Calculated properties

1. ZnTe (space group F-43m), Sb on Te's site: HSE06 distance from the Sb atom to its nearest neighbour, Zn (charge 0) 2.56 Å, displacement of the Sb atom from the lattice site (charge 0) 0.05 Å